{"formula": "Ga2Se3 (monolayer, structure type α-In2Se3)", "case": "uniform polarization reversal at fixed lattice", "xc": "DFT-LDA", "remark": "not checked against measurements; the gap closes away from the polar form, so it's sensitive to the k-mesh", "switching barrier [meV per 5-atom cell]": 92.82}
{"formula": "Ga2S3 (monolayer, structure type α-In2Se3)", "case": "biaxial strain ε = -1%, uniform polarization switching, fixed cell", "xc": "DFT-LDA", "remark": "not checked against measurements", "switching barrier [meV per 5-atom cell]": 112.32}
{"formula": "monolayer α-In2Se3", "case": "biaxial strain ε = +2%, uniform polarization switching, fixed cell", "xc": "r²SCAN", "remark": "not checked against measurements", "switching barrier [meV per 5-atom cell]": 101.47}
{"formula": "an α-In2Se3-type monolayer of In2S3", "case": "at +2% biaxial strain, uniform polarization reversal at fixed lattice", "xc": "HSE06 on r2SCAN+rVV10 geometries", "remark": "not checked against measurements; not at this method's own saddle", "switching barrier [meV per 5-atom cell]": 104.43}